DFT results

MnHf2S4 in Fd-3m, no. 227; r2SCAN; formation energy from the elements -1.53 eV per atom
monteponite (cadmium monoxide); r2SCAN+rVV10; formation energy from the elements -1.31 eV per atom [experimental value: formation enthalpy = -60.86 kcal/mol (cubic, 298 K)]